Computed values

- a free-standing (111) film of 5 cation layers cut from cubic (fluorite, Fm-3m) CeO2, with 3 NH3 taken up on each face per 51 Å² cell: r²SCAN+rVV10 (remark: not checked against measurements) mean Bader charge of O bound to 4 cations (at the surface) -1.18 e